amorphous HfO2 with 6.7 OH per nm², reaction OH* + BuSH → SBu* + H2O (BuSH = butanethiol), 1.19 nm² cell, gas at 10 Pa; transition-state theory on HSE06-D3(BJ)//r2SCAN+rVV10 (remark: r2SCAN+rVV10 missed its lab check on sticking probabilities; a lower path may exist; one patch of a glass that a learned potential made; the product can fall back, so it assumes a further step that takes 1 s; with estimated vibrations); log10 of the net rate per site in s⁻¹, ignoring competing reactions (150 °C) -5.8; log10 of the net rate per site in s⁻¹, ignoring competing reactions (250 °C) -3.9; log10 of the net rate per site in s⁻¹, ignoring competing reactions (350 °C) -2.9; log10 of the net rate per site in s⁻¹, ignoring competing reactions (450 °C) -2.1
methylated amorphous SiO2 (a model of SiOCH), with 2.8 Si-CH3 and 1.4 OH per nm², reaction [C4H9O3P]H* + RuCp2 → [C4H9O3P]Ru(C5H5)* + CpH (RuCp2 = bis(cyclopentadienyl)ruthenium) at a full inhibitor layer of butylphosphonic acid (bound by BuPO3H2 + OH* → PC4H10O3* + H2O; 0.7 per nm²), 1.45 nm² cell, gas at 10 Pa; transition-state theory on optB88-vdW//r2SCAN+rVV10 (remark: not checked against measurements; one patch of a glass that a learned potential made; the slab may have a lower form; with estimated vibrations); log10 of the net rate per site in s⁻¹, ignoring competing reactions (150 °C) -13.5; log10 of the net rate per site in s⁻¹, ignoring competing reactions (250 °C) -11.0; log10 of the net rate per site in s⁻¹, ignoring competing reactions (350 °C) -9.2
non-crystalline Al<sub>2</sub>O<sub>3</sub> with 7.2 surface OH groups per square nanometer, reaction [C6H6N]* + Mo(PhEt)2 → [C6H6N]Mo(PhEt)* + PhEt (Mo(PhEt)2 = bis(ethylbenzene)molybdenum) at a full inhibitor layer of aniline (bound by aniline + OH* → C6H6N* + H2O; 4.5 per nm²), less one molecule per cell,, 1.11 nm² slab cell, gas phase at 10 Pa; transition-state theory on r2SCAN+rVV10 (remark: not checked against measurements; from a constrained structure, not a true saddle; one patch of a glass that a learned potential made; the constraint may raise the top; the slab has a lower form; with estimated vibrations); log10 of the net rate per site in s⁻¹, ignoring competing reactions (150 °C) -38.9; log10 of the net rate per site in s⁻¹, ignoring competing reactions (250 °C) -31.9; log10 of the net rate per site in s⁻¹, ignoring competing reactions (350 °C) -27.2
amorphous Si<sub>3</sub>N<sub>4</sub> with surface densities of 4.3 NH<sub>2</sub> and 4.3 NH per nm², reaction N-H* + SiMe(NMe2)3 → N-SiMe(NMe2)2* + HNMe2 (SiMe(NMe2)3 = tris(dimethylamino)(methyl)silane), 1.16 nm² slab cell, gas phase at 10 Pa; transition-state theory on rev-vdW-DF2//r2SCAN+rVV10 (remark: this method missed its lab check on sticking probabilities; its edge-sharing tetrahedra may be unusually reactive; one patch of a glass that a learned potential made; the slab has a lower form); log10 of the net rate per site in s⁻¹, ignoring competing reactions (150 °C) -14.1; log10 of the net rate per site in s⁻¹, ignoring competing reactions (250 °C) -12.1; log10 of the net rate per site in s⁻¹, ignoring competing reactions (350 °C) -10.8; log10 of the net rate per site in s⁻¹, ignoring competing reactions (450 °C) -9.8
Ru (0001), bare, reaction Ru(tmm)(CO)3 → C7H5O3Ru* + H* (by C-H scission; Ru(tmm)(CO)3 = tricarbonyl(trimethylenemethane)ruthenium) at a full inhibitor layer of pentanenitrile (bound by BuCN → C5H8N* + ½ H2; 2.5 per nm²), 1.57 nm² slab cell, gas phase at 10 Pa; transition-state theory on rev-vdW-DF2//r2SCAN+rVV10 (remark: not checked against measurements; assumes that the H is carried off; with estimated vibrations); log10 of the net rate per site in s⁻¹, ignoring competing reactions (150 °C) -7.6; log10 of the net rate per site in s⁻¹, ignoring competing reactions (250 °C) -6.4; log10 of the net rate per site in s⁻¹, ignoring competing reactions (350 °C) -5.6
Mo (110), bare, reaction Mo(cht)(CO)3 → Mo(cht)(CO)3* (between the inhibitors; Mo(cht)(CO)3 = tricarbonyl(cycloheptatriene)molybdenum) at a full inhibitor layer of ethanol (bound by EtOH → C2H5O* + ½ H2; 5.9 per nm²), less one molecule per cell,, 1.54 nm² slab cell, gas phase at 10 Pa; transition-state theory on rev-vdW-DF2//r2SCAN+rVV10 (remark: not checked against measurements; from a constrained structure, not a true saddle; the inhibitors move aside, over an unknown barrier; the reference layer relaxed to a lower form; the top may be a constrained point on the way into the layer; with estimated vibrations); log10 of the net rate per site in s⁻¹, ignoring competing reactions (150 °C) -13.7; log10 of the net rate per site in s⁻¹, ignoring competing reactions (250 °C) -11.9; log10 of the net rate per site in s⁻¹, ignoring competing reactions (350 °C) -10.6
W (110), bare, reaction AlMe3 → C3H8Al* + H* (by C-H scission; AlMe3 = trimethylaluminium) at a full inhibitor layer of acetic acid (bound by AcOH → C2H3O2* + ½ H2; 7.4 per nm²), less one molecule per cell,, 1.48 nm² slab cell, gas phase at 10 Pa; transition-state theory on r2SCAN+rVV10 (remark: not checked against measurements; assumes that the H is carried off; the inhibitors move aside, over an unknown barrier; with estimated vibrations); log10 of the net rate per site in s⁻¹, ignoring competing reactions (150 °C) -4.6; log10 of the net rate per site in s⁻¹, ignoring competing reactions (250 °C) -4.1; log10 of the net rate per site in s⁻¹, ignoring competing reactions (350 °C) -3.8
bare TiN(100) slab, reaction [C2F3O2]* + Ru(EtCp)2 → EtCp* + [C2F3O2]Ru(EtCp)* (Ru(EtCp)2 = bis(ethylcyclopentadienyl)ruthenium) at a full inhibitor layer of CF3COOH (bound by CF3COOH → C2O2F3* + ½ H2; 5.6 per nm²), 1.78 nm² slab cell, gas phase at 10 Pa; transition-state theory on r2SCAN+rVV10 (remark: not checked against measurements; from a constrained structure, not a true saddle; the final products' energy is unknown; with estimated vibrations); log10 of the net rate per site in s⁻¹, ignoring competing reactions (150 °C) -80.5; log10 of the net rate per site in s⁻¹, ignoring competing reactions (250 °C) -65.3; log10 of the net rate per site in s⁻¹, ignoring competing reactions (350 °C) -54.9